Relaxed structures from a DFT study of Na on Zn's site at the Zn core of the 30° Shockley partial in ZnTe (F-43m)

They can include metastable forms and reference structures, such as a clean host or a free molecule. Learned potentials proposed many of the starting structures, and made any amorphous part.

The defect in the dipole's cell (NaTe288Zn287, net moment 1 μB), relaxed in r2SCAN:
576
Lattice="23.1802 -21.2111 1.0321 21.8721 21.2111 -1.1864 0 0 17.2967" pbc="T T T"
Te 11.877 10.118 -0.562
Zn 29.389 11.062 -0.525
Te 29.386 13.688 -0.489
Te 16.93 6.587 -0.386
Zn 26.935 7.517 -0.4
Te 19.412 10.126 -0.378
Te 26.907 10.154 -0.427
Zn 14.386 10.996 -0.45
Zn 21.909 11.016 -0.373
Te 14.414 13.66 -0.443
Te 21.922 13.665 -0.351
Zn 16.924 14.54 -0.365
Zn 24.419 14.561 -0.381
Te 24.455 6.615 -0.342
Zn 19.427 7.474 -0.346
Te 24.461 17.207 -0.307
Zn 19.499 18.092 -0.263
Te 22.05 3.078 -0.235
Zn 24.524 3.972 -0.25
Zn 22.228 0.437 -0.069
Te 27.214 -0.47 -0.044
Zn 14.724 0.369 -0.044
Zn 19.899 -3.098 0.103
Zn 29.647 0.441 0.12
Na 32.826 0.773 0.105
Te 17.423 -3.984 0.161
Zn 27.426 -3.121 0.164
Te 15.006 -7.517 0.349
Te 30.062 -7.486 0.291
Te 32.605 -3.883 0.304
Zn 12.462 -3.106 0.347
Zn 32.566 -6.563 0.379
Zn 10.01 -6.65 0.582
Te 9.993 -4.037 0.641
Zn 35.196 -3.06 0.642
Te 40.164 -4.016 0.743
Zn 5.087 -3.097 0.819
Te 35.374 -0.453 0.92
Te 42.835 -0.461 0.907
Te 5.19 -0.446 0.963
Zn 40.362 0.44 0.955
Zn 2.737 0.466 1.038
Te 40.554 3.09 1.175
Zn 5.513 3.982 1.287
Zn 35.623 4.11 1.344
Te 35.686 6.725 1.407
Zn 8.105 7.478 1.485
Te 10.694 2.989 1.573
Zn 30.66 7.584 1.616
Te 30.648 10.206 1.622
Te 33.201 3.235 1.657
Zn 13.178 3.917 1.722
Te 13.155 6.583 1.676
Te 15.652 10.123 1.723
Zn 25.656 11.035 1.743
Zn 28.151 14.574 1.69
Zn 28.248 3.998 1.839
Te 20.701 6.605 1.826
Te 28.198 6.638 1.751
Zn 15.658 7.463 1.761
Zn 23.191 7.493 1.817
Te 23.165 10.139 1.787
Zn 18.154 11.005 1.779
Te 18.176 13.66 1.796
Te 25.659 13.676 1.769
Zn 20.679 14.549 1.816
Te 18.284 3.072 1.881
Te 25.787 3.081 1.917
Zn 20.77 3.957 1.909
Te 20.734 17.2 1.889
Zn 23.238 18.106 1.869
Zn 11.174 0.342 2.019
Te 16.028 -0.47 2.135
Te 23.486 -0.456 2.11
Zn 18.489 0.432 2.087
Zn 25.953 0.44 2.101
Te 31.055 -0.39 2.213
Te 26.157 -18.1 2.285
Zn 21.179 -17.215 2.309
Te 21.167 -3.979 2.275
Te 28.719 -3.984 2.341
Zn 16.165 -3.107 2.325
Zn 23.653 -3.101 2.267
Te 21.251 -14.569 2.389
Te 28.755 -14.573 2.408
Zn 23.754 -13.683 2.374
Te 23.772 -11.033 2.396
Zn 26.277 -10.159 2.419
Zn 18.783 -10.138 2.43
Te 18.749 -7.5 2.407
Te 26.263 -7.506 2.382
Zn 21.238 -6.622 2.361
Zn 28.768 -6.637 2.436
Zn 31.191 -3.009 2.367
Zn 16.307 -13.643 2.476
Te 31.302 -11.063 2.508
Te 16.292 -11.014 2.511
Zn 13.754 -6.656 2.526
Te 13.712 -4.033 2.478
Zn 33.808 -10.177 2.612
Te 33.821 -7.5 2.56
Zn 11.28 -10.155 2.675
Te 11.266 -7.533 2.716
Zn 36.342 -6.663 2.748
Te 36.399 -4.005 2.819
Zn 8.798 -3.109 2.844
Zn 38.921 -3.117 2.911
Te 6.303 -4.003 2.955
Te 8.857 -0.479 3.046
Te 39.088 -0.459 3.098
Zn 6.434 0.495 3.123
Zn 36.621 0.488 3.054
Zn 44.083 0.453 3.083
Te 1.499 -0.449 3.191
Zn 39.338 4.003 3.35
Te 6.779 3.116 3.453
Te 36.849 3.116 3.451
Zn 9.361 3.943 3.639
Zn 34.42 7.575 3.583
Zn 31.907 4.136 3.73
Te 9.353 6.603 3.672
Te 31.915 6.747 3.768
Zn 11.875 7.454 3.817
Te 11.882 10.13 3.764
Zn 29.391 11.065 3.8
Te 29.389 13.692 3.837
Te 14.511 3.059 3.935
Te 16.936 6.599 3.941
Zn 26.937 7.516 3.915
Te 19.415 10.13 3.945
Te 26.909 10.155 3.896
Zn 14.391 10.998 3.878
Te 14.418 13.66 3.883
Zn 24.421 14.564 3.942
Te 29.497 3.119 4.007
Zn 17.003 3.948 4.025
Te 24.456 6.615 3.981
Zn 19.433 7.48 3.98
Zn 21.912 11.018 3.951
Te 21.924 13.667 3.972
Zn 16.928 14.539 3.959
Te 24.465 17.21 4.015
Te 22.048 3.078 4.088
Zn 24.523 3.972 4.066
Zn 19.504 18.092 4.062
Zn 29.638 0.473 4.208
Te 12.366 -0.501 4.333
Te 19.758 -0.455 4.265
Te 27.2 -0.456 4.29
Zn 14.802 0.44 4.294
Zn 22.227 0.437 4.256
Te 24.928 -3.98 4.446
Zn 19.902 -3.098 4.428
Te 22.409 -18.109 4.462
Zn 24.923 -17.212 4.455
Te 24.999 -14.562 4.533
Te 22.497 -7.503 4.528
Zn 24.994 -6.63 4.532
Te 17.428 -3.988 4.489
Zn 27.425 -3.103 4.468
Te 17.522 -14.565 4.621
Zn 20.016 -13.677 4.559
Zn 27.516 -13.692 4.573
Te 20.024 -11.032 4.587
Te 27.54 -11.033 4.587
Zn 22.521 -10.151 4.558
Te 30.059 -7.499 4.613
Zn 17.49 -6.626 4.572
Te 32.567 -3.902 4.583
Zn 12.455 -3.119 4.631
Zn 15.035 -10.15 4.686
Zn 30.056 -10.172 4.665
Te 15.009 -7.522 4.68
Zn 32.563 -6.582 4.694
Te 12.537 -11.011 4.822
Zn 10.019 -6.664 4.901
Te 10.005 -4.045 4.968
Zn 35.104 -3.126 4.96
Te 40.17 -4.016 5.064
Zn 5.092 -3.094 5.137
Te 42.828 -0.461 5.23
Te 35.36 -0.444 5.246
Te 5.215 -0.444 5.28
Zn 40.359 0.447 5.263
Zn 10.068 0.35 5.359
Zn 2.755 0.463 5.363
Te 40.554 3.093 5.497
Zn 5.529 3.977 5.625
Zn 35.685 4.076 5.634
Te 35.673 6.696 5.722
Zn 33.15 0.727 5.801
Te 10.587 2.984 5.804
Zn 8.115 7.458 5.846
Te 33.171 3.288 5.91
Zn 30.654 7.589 5.938
Zn 13.142 3.836 6.047
Te 13.128 6.53 5.999
Te 15.644 10.103 6.048
Te 30.648 10.21 5.951
Zn 28.144 14.567 6.017
Zn 28.236 4.013 6.142
Te 20.705 6.606 6.15
Te 28.192 6.649 6.08
Zn 15.633 7.436 6.087
Zn 23.194 7.493 6.14
Te 23.165 10.137 6.111
Zn 18.147 10.994 6.104
Zn 25.655 11.03 6.066
Te 18.175 13.651 6.12
Te 25.654 13.67 6.093
Zn 20.679 14.545 6.14
Te 18.293 3.073 6.211
Te 25.782 3.087 6.243
Zn 20.776 3.959 6.236
Te 20.737 17.196 6.212
Zn 23.242 18.104 6.193
Te 23.486 -0.454 6.442
Te 30.954 -0.438 6.438
Zn 18.503 0.433 6.413
Zn 25.951 0.448 6.427
Te 16.046 -0.466 6.465
Te 26.169 -18.102 6.61
Zn 21.18 -17.212 6.632
Te 21.168 -3.979 6.601
Zn 16.156 -3.108 6.642
Zn 23.653 -3.099 6.591
Te 21.251 -14.566 6.712
Te 28.761 -14.578 6.742
Zn 23.754 -13.679 6.697
Te 23.775 -11.028 6.72
Zn 26.28 -10.153 6.74
Te 18.748 -7.504 6.734
Te 26.269 -7.497 6.704
Zn 21.237 -6.624 6.686
Te 28.733 -3.966 6.66
Zn 31.247 -3.103 6.7
Zn 16.3 -13.658 6.795
Te 31.305 -11.074 6.845
Te 16.288 -11.027 6.835
Zn 18.78 -10.144 6.755
Zn 13.751 -6.637 6.844
Zn 28.775 -6.629 6.753
Te 13.697 -4.015 6.797
Zn 33.807 -10.178 6.938
Te 33.821 -7.5 6.882
Zn 11.278 -10.147 7.001
Te 11.265 -7.525 7.048
Zn 36.342 -6.662 7.066
Te 36.391 -3.993 7.127
Zn 8.773 -3.106 7.14
Zn 38.927 -3.126 7.226
Te 6.288 -4.015 7.279
Te 39.095 -0.464 7.416
Zn 36.654 0.496 7.421
Zn 44.084 0.453 7.4
Te 1.5 -0.45 7.508
Te 8.893 -0.536 7.464
Zn 6.484 0.416 7.467
Zn 39.348 4.006 7.672
Te 6.77 3.064 7.791
Te 36.845 3.119 7.783
Zn 34.429 7.566 7.906
Zn 9.356 3.805 7.987
Te 9.365 6.516 8.016
Zn 31.898 4.116 8.094
Te 31.924 6.726 8.082
Zn 11.865 7.438 8.136
Te 11.878 10.117 8.084
Zn 29.389 11.063 8.127
Zn 26.93 7.522 8.243
Te 26.906 10.158 8.224
Zn 14.387 10.993 8.197
Te 14.416 13.659 8.201
Te 29.385 13.689 8.163
Te 14.487 3.023 8.261
Te 29.492 3.123 8.323
Zn 16.975 3.931 8.341
Te 16.93 6.586 8.262
Te 24.453 6.618 8.308
Zn 19.428 7.472 8.302
Te 19.413 10.125 8.269
Zn 21.91 11.015 8.274
Te 21.923 13.663 8.296
Zn 16.928 14.535 8.28
Zn 24.42 14.56 8.267
Te 24.464 17.206 8.34
Te 22.049 3.079 8.415
Zn 24.522 3.976 8.393
Zn 19.506 18.092 8.382
Te 12.31 -0.56 8.553
Te 19.758 -0.455 8.597
Te 27.243 -0.453 8.604
Zn 14.723 0.369 8.605
Zn 22.226 0.438 8.586
Zn 29.683 0.503 8.574
Te 22.41 -18.109 8.783
Zn 24.923 -17.211 8.773
Te 17.423 -3.985 8.811
Te 24.938 -3.975 8.769
Zn 19.899 -3.098 8.753
Zn 27.436 -3.105 8.796
Te 17.519 -14.565 8.945
Te 24.996 -14.561 8.855
Zn 20.017 -13.677 8.883
Zn 27.51 -13.685 8.894
Te 20.025 -11.032 8.911
Te 27.537 -11.026 8.909
Zn 22.523 -10.15 8.882
Te 22.501 -7.501 8.852
Te 30.057 -7.489 8.935
Zn 17.487 -6.624 8.897
Zn 24.999 -6.627 8.857
Te 32.581 -3.91 8.926
Zn 15.034 -10.15 9.007
Zn 30.052 -10.159 8.983
Te 15.005 -7.52 8.999
Zn 32.568 -6.6 9.022
Zn 12.462 -3.107 8.997
Te 12.538 -11.021 9.142
Zn 10.01 -6.65 9.232
Te 9.993 -4.038 9.291
Zn 35.124 -3.14 9.29
Te 40.169 -4.019 9.383
Zn 5.088 -3.097 9.467
Te 35.37 -0.453 9.58
Te 42.833 -0.461 9.55
Te 5.193 -0.446 9.61
Zn 40.365 0.45 9.59
Zn 2.741 0.466 9.682
Te 40.554 3.094 9.821
Zn 5.514 3.981 9.935
Zn 35.695 4.086 9.978
Te 35.675 6.7 10.052
Zn 8.105 7.476 10.134
Zn 33.181 0.73 10.186
Te 10.693 2.988 10.222
Te 33.181 3.289 10.257
Te 13.155 6.582 10.324
Zn 30.66 7.573 10.26
Te 30.65 10.195 10.271
Zn 28.149 14.576 10.339
Zn 13.178 3.917 10.371
Te 28.194 6.647 10.402
Zn 15.658 7.461 10.409
Te 15.652 10.121 10.37
Te 23.164 10.14 10.437
Zn 18.155 11.002 10.426
Zn 25.654 11.035 10.394
Te 18.178 13.657 10.442
Te 25.658 13.676 10.419
Te 18.284 3.072 10.53
Zn 28.234 4.015 10.478
Te 20.7 6.606 10.475
Zn 23.188 7.495 10.466
Zn 20.681 14.547 10.463
Te 20.737 17.198 10.534
Zn 23.241 18.106 10.516
Te 25.785 3.085 10.566
Zn 20.769 3.958 10.559
Zn 11.173 0.342 10.669
Zn 18.486 0.432 10.737
Zn 25.97 0.446 10.742
Te 16.026 -0.471 10.785
Te 23.502 -0.453 10.76
Te 30.978 -0.438 10.783
Te 26.159 -18.1 10.932
Te 21.172 -3.978 10.924
Zn 23.659 -3.099 10.915
Zn 21.185 -17.212 10.956
Te 21.25 -14.566 11.037
Zn 23.755 -13.68 11.022
Te 23.775 -11.028 11.045
Te 26.271 -7.497 11.031
Zn 21.239 -6.623 11.01
Te 28.736 -3.967 10.99
Zn 16.164 -3.108 10.973
Zn 31.249 -3.12 11.045
Te 28.756 -14.573 11.056
Zn 16.305 -13.655 11.122
Zn 26.281 -10.154 11.067
Zn 18.78 -10.143 11.078
Te 18.749 -7.503 11.056
Zn 28.779 -6.635 11.085
Te 13.711 -4.035 11.127
Te 31.302 -11.064 11.156
Te 16.287 -11.024 11.158
Te 33.825 -7.508 11.209
Zn 13.753 -6.659 11.175
Zn 11.28 -10.161 11.324
Zn 33.81 -10.187 11.261
Te 11.265 -7.539 11.365
Zn 36.347 -6.671 11.391
Te 36.4 -4.002 11.453
Zn 8.797 -3.109 11.493
Te 6.302 -4.002 11.605
Zn 38.936 -3.132 11.552
Te 8.856 -0.479 11.695
Te 39.111 -0.47 11.739
Zn 44.093 0.455 11.722
Te 1.506 -0.449 11.834
Zn 6.434 0.495 11.772
Zn 36.676 0.49 11.767
Zn 39.352 4.008 12.001
Te 6.779 3.116 12.101
Te 36.851 3.114 12.114
Zn 34.433 7.564 12.245
Zn 9.361 3.943 12.288
Te 9.353 6.602 12.321
Te 31.926 6.727 12.411
Te 11.882 10.129 12.415
Zn 29.389 11.064 12.445
Zn 31.898 4.122 12.454
Zn 11.875 7.452 12.467
Te 26.908 10.153 12.547
Zn 14.391 10.995 12.523
Te 14.42 13.657 12.527
Te 29.387 13.69 12.484
Te 14.51 3.059 12.583
Te 16.935 6.599 12.59
Te 24.453 6.616 12.631
Zn 19.432 7.481 12.63
Zn 26.933 7.515 12.573
Te 19.413 10.131 12.595
Zn 21.91 11.019 12.601
Te 21.922 13.668 12.621
Zn 16.931 14.534 12.605
Zn 24.419 14.565 12.591
Te 22.05 3.079 12.737
Te 29.49 3.132 12.655
Zn 17.002 3.948 12.674
Zn 24.525 3.974 12.72
Te 24.463 17.211 12.664
Zn 19.508 18.091 12.706
Te 19.761 -0.455 12.912
Te 27.239 -0.456 12.929
Zn 14.8 0.439 12.943
Zn 22.231 0.438 12.903
Zn 29.662 0.519 12.904
Te 12.364 -0.502 12.983
Te 22.41 -18.108 13.108
Zn 24.924 -17.211 13.102
Te 17.428 -3.99 13.137
Te 24.941 -3.974 13.094
Zn 19.902 -3.098 13.075
Zn 27.441 -3.109 13.133
Te 24.999 -14.561 13.181
Zn 20.016 -13.676 13.208
Zn 27.517 -13.692 13.221
Te 20.024 -11.031 13.235
Te 27.54 -11.032 13.235
Zn 22.522 -10.149 13.206
Te 22.501 -7.5 13.176
Zn 17.49 -6.629 13.22
Zn 24.999 -6.627 13.183
Te 17.518 -14.564 13.272
Zn 15.035 -10.156 13.336
Zn 30.057 -10.175 13.314
Te 15.009 -7.527 13.328
Te 30.06 -7.5 13.264
Te 32.585 -3.919 13.256
Zn 12.454 -3.12 13.279
Zn 32.57 -6.609 13.351
Te 12.538 -11.023 13.47
Zn 10.018 -6.665 13.548
Te 10.004 -4.046 13.616
Zn 35.129 -3.138 13.613
Te 40.175 -4.022 13.709
Zn 5.09 -3.093 13.786
Te 35.385 -0.461 13.904
Te 42.849 -0.463 13.868
Te 5.214 -0.443 13.928
Zn 40.39 0.456 13.909
Zn 10.066 0.349 14.009
Zn 2.754 0.464 14.011
Te 40.554 3.099 14.149
Zn 33.145 0.705 14.292
Zn 5.529 3.977 14.273
Zn 35.689 4.053 14.323
Te 35.671 6.678 14.383
Te 10.586 2.984 14.453
Zn 8.115 7.458 14.495
Te 33.169 3.261 14.607
Te 13.128 6.53 14.649
Zn 30.65 7.586 14.583
Te 30.647 10.206 14.591
Zn 13.141 3.836 14.696
Te 28.194 6.636 14.73
Zn 15.632 7.437 14.736
Te 15.642 10.104 14.697
Zn 25.654 11.031 14.716
Te 25.653 13.671 14.742
Zn 28.143 14.567 14.664
Zn 28.249 3.999 14.84
Te 20.703 6.606 14.799
Zn 23.192 7.493 14.792
Te 23.164 10.138 14.76
Zn 18.145 10.995 14.753
Te 18.172 13.653 14.771
Zn 20.676 14.546 14.789
Zn 23.238 18.105 14.843
Te 18.293 3.073 14.858
Te 25.789 3.086 14.893
Zn 20.776 3.96 14.885
Te 20.733 17.198 14.862
Te 16.046 -0.466 15.112
Te 23.496 -0.454 15.082
Te 30.962 -0.441 15.106
Zn 18.503 0.433 15.059
Zn 25.964 0.449 15.07
Te 21.168 -3.979 15.247
Zn 23.654 -3.1 15.239
Te 26.168 -18.101 15.258
Zn 21.182 -17.21 15.28
Zn 23.755 -13.678 15.345
Zn 21.237 -6.624 15.334
Te 28.743 -3.964 15.32
Zn 16.155 -3.109 15.289
Te 21.252 -14.565 15.36
Te 28.761 -14.578 15.39
Te 23.776 -11.027 15.368
Zn 26.281 -10.152 15.39
Zn 18.778 -10.146 15.404
Te 18.747 -7.506 15.381
Te 26.272 -7.496 15.354
Zn 28.779 -6.629 15.409
Te 13.697 -4.016 15.444
Zn 31.269 -3.127 15.391
Zn 16.297 -13.664 15.453
Te 31.305 -11.075 15.494
Te 16.286 -11.032 15.485
Te 33.821 -7.5 15.542
Zn 13.75 -6.638 15.492
Zn 33.806 -10.177 15.591
Zn 11.279 -10.15 15.649
Te 11.264 -7.527 15.693
Zn 36.346 -6.668 15.713
Te 36.404 -4.008 15.773
Zn 8.771 -3.106 15.788
Te 6.287 -4.015 15.927
Zn 38.933 -3.127 15.874
Te 39.149 -0.472 16.041
Te 8.89 -0.536 16.114
Zn 6.481 0.416 16.116
Zn 44.085 0.454 16.052
Te 1.5 -0.45 16.157
Zn 36.708 0.448 16.185
Zn 39.332 4.003 16.331
Te 6.769 3.064 16.439
Te 36.846 3.106 16.462
Zn 9.355 3.805 16.636
Zn 34.428 7.573 16.567
Te 9.365 6.516 16.664
Te 31.919 6.75 16.723
Zn 11.864 7.439 16.785
Te 14.487 3.023 16.909
Zn 31.927 4.157 16.909
Te 29.515 3.087 16.991
Zn 16.975 3.932 16.989
Te 12.311 -0.559 17.2
Te 19.759 -0.454 17.24
Te 22.409 -18.109 17.432
Zn 24.922 -17.211 17.422
Te 24.928 -3.983 17.416
Te 24.996 -14.561 17.503
Zn 20.017 -13.678 17.532
Zn 27.51 -13.684 17.542
Zn 22.521 -10.152 17.53
Te 22.497 -7.505 17.5
Zn 17.488 -6.623 17.545
Zn 24.995 -6.634 17.506
Te 17.522 -14.566 17.598
Te 20.024 -11.033 17.56
Te 27.539 -11.026 17.558
Zn 30.053 -10.154 17.632
Zn 15.035 -10.147 17.657
Te 12.539 -11.014 17.788
